First-principles data

Ta2Nb4CN5 [C2/m], (100) surface, 5.6 Å film / HSE06 / calculated VBM–CBM gap: 0.0 eV
Sr2PtAl [R3m] / HSE06 / calculated VBM–CBM gap: 0.0 eV